Simulation summary

With ωB97M-V//ωB97X-D3(BJ), we obtain for the gas-phase dissociative ionization e⁻ + Mg(NHMe)2 → Mg(NHMe) + NHMe⁺ (rearranged) + 2 e⁻ (remark: not checked against measurements) a thermochemical threshold Eth(0 K) of 9.17 eV.